First-principles data

When a complex of Mg-site Ti and a missing O atom in cubic magnesia (Fm$\bar{3}$m) (charge +1, spin 1/2, about C2v symmetry, nucleus: O with 5 Mg at 2.11 to 2.12 Å and 1 Ti at 2.13 Å, 2.13 Å from the atom with the most spin) is calculated with r2SCAN on HSE06 geometries, the Voronoi spin population of the atom is 0.026 electrons. We ran HSE on Al-site Ti in wurtzite aluminum nitride (P6$_3$mc) (net spin moment: 1 μB for charge 0, 2 μB for charge -1) and found that its ΔQ (0/-1) is 1.16 amu^½ Å and its maximum atomic displacement between charge states 0 and -1 is 0.11 Å. When a complex of O-site C and Hf-site Ga in ordered Hf$_{0.5}$Zr$_{0.5}$O$_2$ (Pc) (polar orthorhombic phase, Hf and Zr in alternate (001) planes, charge -3, on the O site with 2 Hf at 2.12 to 2.24 Å and 2 Zr at 2.15 to 2.26 Å, atom: Zr with 6 O at 2.11 to 2.30 Å and 1 C at 2.15 Å, 2.2 Å from the defect) is calculated with r2SCAN ΔSCF (remark: such values missed their lab check, which had only other elements), the Zr 3d BE shift vs. pristine crystal is -1.73 eV, the initial-state term of ΔE$_B$(Zr 3d) (defective minus perfect crystal) is -1.33 eV and the screening contribution to the Zr 3d binding-energy shift with respect to the pristine crystal is -0.40 eV. We ran r2SCAN+rVV10 on SnCl$_4$(ads) on bare monoclinic-phase HfO$_2$($\bar{1}$11) (intact molecule, surface coverage 0.76 nm^-2) (remark: not checked against measurements) and found that its adsorbate binding energy E$_b$ (more negative = stronger binding) is -2.85 eV. We ran r2SCAN+rVV10 on the band of the Si-O stretch of OH bonded to Si (mixed with the motion of the slab's own bonds; bend of OH bonded to Si; 2 modes per cell) at the reacting site before the step O-SiMe3* + GaMe3 → O-GaMe2* + SiMe4 (earlier: SiMe3(NMe2) binds at O-H and loses NMe2 as HNMe2) on hydroxylated (101) face of α-cristobalite SiO$_2$ with 4.9 OH nm⁻² present as single silanols (in-plane cell area of 1.6 nm²) (remark: such values missed their lab check in r2SCAN+rVV10) and found that its intensity-weighted average harmonic wavenumber is 971 cm⁻¹ and its harmonic vibrational frequency upon H-to-D isotopic substitution is 939 cm⁻¹. We ran r2SCAN ΔSCF on N on O's site next to a vacancy of O in alpha-SnO (P4/nmm) (charge -1, atom: Sn with 1 N at 2.15 Å and 2 O at 2.27 to 2.32 Å, 2.2 Å from the defect) (remark: such values missed their lab check, which had only other elements) and found that its Sn 3d BE shift vs. pristine crystal is -0.83 eV, its initial-state term of ΔE$_B$(Sn 3d) (defective minus perfect crystal) is -0.35 eV and its screening contribution to the Sn 3d binding-energy shift with respect to the pristine crystal is -0.48 eV. We ran r²SCAN on an O atom (bonded to 3 Ga; 3.46 Å from the defect) at an O vacancy (charge +2; the missing O was bonded to 3 Ga; nearest metals Ga at 2.1 Å, Ga at 2.5 Å, Ga at 2.8 Å, Ga at 3.1 Å and Ga at 3.2 Å) in indium gallium oxide (amorphous, 1 In per 5 Ga) (remark: not checked against measurements; a learned potential made the glass; without the cell's charged background, about 0.2 eV higher per unit of positive charge; with the core hole its sign may differ) and found that its initial-state O 1s core-level binding energy shift relative to the O average in the defect-free film is -0.45 eV and its O 1s BE shift (initial state only, same atom, defective minus pristine) is -0.14 eV. When a bilayer of PtSSe (S-Pt-Se from the bottom) on ZrS2 sliding from AbC AcB to AbC BaC stacking (sites lettered from the bottom, anions in capitals, strained to a common lattice) is calculated with optB86b-vdW (remark: not checked against measurements), the a-axis lattice constant is 3.639 Å, the change in the potential step ΔV = V(vacuum above) − V(vacuum below) is -139.4 mV and the switchable out-of-plane polarization P_2D (half the absolute change in dipole per area) is 0.617 pC/m. We ran r2SCAN+rVV10 on the band of the antisymmetric N-C stretch of CH3 bonded to N (mixed with the rock of CH3 bonded to N; the lower in wavenumber of 2 such; one mode per cell) at the reacting site after the step N-H* + Hf(NMe2)4 → N-Hf(NMe2)3* + HNMe2 on amorphous Si$_3$N$_4$ with 4.3 NH$_2$/nm² and 4.3 NH/nm² (in-plane cell area of 1.2 nm²) (remark: such values missed their lab check in r2SCAN+rVV10; one small patch, and a learned potential made the glass; the product may have lower forms) and found that its harmonic vibrational frequency is 1040 cm⁻¹ and its harmonic vibrational frequency upon H-to-D isotopic substitution is 822 cm⁻¹. When ML NbOBr$_2$ (structure type: NbOI$_2$) (+2% strain on the metal-oxygen chain axis, other lattice vector held, relaxed from a polar initial guess) is calculated with r²SCAN (remark: the same calculation in r2SCAN+rVV10 missed its lab check), the metal-site polar displacement along the M–O chains is 0.193 Å. We ran harmonic transition-state theory on optB88-vdW//rev-vdW-DF2 on F loss from WF$_6$* to give WF$_5$* and F* on the Si-terminated (112) facet of tetragonal-phase WSi$_2$ already carrying 6.4 Cl adatoms per nm² (in-plane cell area 1.24 nm²) (remark: the same calculation in rev-vdW-DF2 missed its lab check on clean surfaces' barriers; the layer has a lower arrangement that the search missed; the surface itself rearranges; may include a further rebuilding of the surface; may be too fast, as any rise to the separated fragments isn't counted) and found that its log10 of the unblocked reaction probability per gas-surface encounter at 300 °C (no blocking by the layer) is -4.7. When gaseous Sn(OAc)2 (name: bis(acetato)tin) is calculated with binary-encounter-Bethe (BEB) theory on G0W0 levels//ωB97X-D3(BJ) (remark: not checked against measurements), the electron-impact total ionization cross section (TICS) at 10 eV is 0.0925 Å², the electron-impact total ionization cross section (TICS) at 12 eV is 0.599 Å², the electron-impact total ionization cross section (TICS) at 15 eV is 2.16 Å², the electron-impact total ionization cross section (TICS) at 20 eV is 6.09 Å², the electron-impact total ionization cross section (TICS) at 30 eV is 12.2 Å² and the electron-impact total ionization cross section (TICS) at 50 eV is 17.7 Å². When the reaction 1/2 Cl2(g) → Cl(surface) on Cl/Co(0001) with 6.3 Cl atoms nm⁻² adsorbed on the originally clean surface (surface area of 0.63 nm² per cell) is calculated with rev-vdW-DF2//r2SCAN+rVV10 (remark: r2SCAN+rVV10 missed its lab check), the mean ΔE$_{rxn}$ from zero up to this coverage is -2.36 eV and the average reaction energy from 4.8 per nm² to this coverage is -2.36 eV. We ran HSE06 on r2SCAN geometries on an O atom (bonded to 3 Ga; 2.72 Å from the defect) at an O vacancy (charge +2; the missing O was bonded to 2 Ga and 1 Zn; nearest metals Zn at 2.3 Å, Ga at 2.9 Å, Ga at 2.9 Å, Zn at 3.0 Å and Zn at 3.2 Å) in gallium zinc oxide (amorphous, 1 Ga per 5 Zn) (remark: such values missed their lab check; a learned potential made the glass; includes a lasting rearrangement of the glass) and found that its ¹⁷O quadrupole coupling constant (C_Q) is 5.79 MHz. We ran r2SCAN ΔSCF on r2SCAN+rVV10 geometries on a C atom (bonded to 3 H and C; one of 8 alike) of intact adsorbed Ta(NtBu)(NEt2)3 on pristine molybdenum (110) substrate (adsorbed at a surface density of 0.65 × 10¹⁴ per cm²) (remark: not checked against measurements; the hole is probably overscreened in this small cell; a charge-transfer final state, so the main line may lie higher) and found that its core-level C 1s binding-energy shift (relative to C bonded to 3 H and C in gaseous Ta(NtBu)(NEt2)3, a weighted mean over 9 such atoms, after adding the adsorbate-free surface's work function) is 0.09 eV and its final-state (screening) part of the C 1s shift (relative to C bonded to 3 H and C in gaseous Ta(NtBu)(NEt2)3, a weighted mean over 9 such atoms, after adding the adsorbate-free surface's work function) is -1.68 eV. When Mn substituting for Mo at the coincidence interface of tetragonal MoSi2(110) with N-terminated TiN(111) (one solute atom per 0.71 nm², matched at 4:9 surface cells, rotated by 0.1°, TiN strained by 0.9% and 0.6%) is calculated with RPBE (remark: the same calculation in r2SCAN missed its lab check; an idealized interface, with no sites tried inside the TiN; a lower, rearranged form isn't counted; the host has moments that may be an artifact; the fracture surfaces are metastable), the effect of solute on work of separation, per solute atom, Rice-Wang (positive = cohesion-enhancing, negative = embrittling), MoSi$_2$-side fracture surface carrying the solute is -0.54 eV. We ran r2SCAN+rVV10//rev-vdW-DF2 on the elementary reaction cyclo[CH$_2$CH$_2$CH$_2$CH$_2$CH$_2$CH$_2$CH$_2$CH]_ads → cyclo[CH$_2$CH$_2$CH$_2$CH$_2$CH$_2$CH$_2$CHCH]_ads + H_ads over Al/Cu-terminated eta2-CuAl(001) (axis setting b < c < a) (remark: not checked against measurements) and found that its ΔE of reaction with adsorbates at infinite separation is 0.30 eV. When an O vacancy in amorphous In-Ga oxide (In:Ga = 1:2) is calculated with HISS (remark: a learned potential made the glass; not checked against measurements), the standard deviation across samples of the long-range diffusion barrier starting from the lowest-energy site, charge +2 is 0.34 eV. We ran RPBE on hexagonal vanadium aluminum carbide (P6$_3$/mmc) (Mn+1AXn (MAX) phase, pulled along [0001], remaining stress components fully relaxed) (remark: not checked against measurements) and found that its engineering tensile strain at peak stress is 20 %. We ran DD-PBE0 on HSE06 geometries on Ta on Sn's site next to a vacancy of Sn in rutile SnO2 (P42/mnm) (charge -2, spin 1/2, about C1 symmetry) and found that its sum of O atomic spin populations is 1.01 electrons, its sum of Sn atomic spin populations is -0.01 electrons and its sum of Ta atomic spin populations is 0.00 electrons. We ran PBEsol on rescaled r2SCAN geometries on He at a vacancy trap on the C sublattice of hexagonal AlCTi$_2$ (P6$_3$/mmc) (He coordinated by 3 Ti) (remark: not checked against measurements) and found that its ZPE-uncorrected E$_{bind}$(He_i–vacancy) with attraction taken as positive is 0.33 eV and its trapping energy of interstitial helium at the vacancy (positive if trapping is favourable, including r2SCAN zero-point energy) is 0.31 eV. We ran r2SCAN+rVV10 on a surface N atom (bonded to H and 3 Ti, and to Al of the adsorbate; donating an H bond to N; 0.2 Å above the adsorbate-free surface's top heavy atom) beside intact adsorbed AlMe3 on (111) surface of TiN with a full NH overlayer where the next nitrogen layer would lie (adsorbed at a surface density of 1.08 × 10¹⁴ per cm²) (remark: an idealized termination) and found that its d(N–H) is 1.04 Å, its minimum bond distance r$_{min}$(N–Ti) is 2.09 Å, its longest N–Ti bond length is 2.26 Å, its surface–adsorbate N–Al bond length is 2.04 Å and its r(H···N) as hydrogen-bond donor is 2.14 Å. We ran RPBE on a Si dangling bond back-bonded to three O atoms near the interface of SiO$_2$ on Si$_{0.5}$Ge$_{0.5}$(001) strained to Si (3.6 Å into the amorphous SiO2 from interface 2, total charge 0, reaction: Si• + NH3 → Si-NH2 + H) (remark: one path at one site in one model; the bonds that change differ from those named; an end point may not be fully relaxed; more than one step, with one saddle converged; no saddle lies above both ends; not checked against measurements) and found that its TS energy referenced to the separated reactants, neutral dangling bond and gas-phase NH$_3$ is 0.50 eV. We ran ωB97M-V/C-PCM//B3LYP-D4 on Hf-O bond breaking in the cluster Hf(OH)$_3$-OY(OH)$_2$(H$_2$O), modelling doped or mixed HfO$_2$, by H$_2$O$_2$ in aqueous solution, the O-O bond of H$_2$O$_2$ kept intact (with 3 more explicit water molecules and 1 mol dm⁻³ etchant, entering group attaches to the metal first, not the most favourable route found) (remark: this method missed its lab check; the metal has fewer neighbors than in many solids, so may react far more easily than its film; the metal may hold too few waters; ωB97M-V's barriers on metals are below measured ones; forms with a further bridge, which can be much lower, were left out) and found that its effective activation Gibbs energy at 25 °C (maximum rise above the lowest preceding minimum, reactants included) is 81.1 kJ/mol.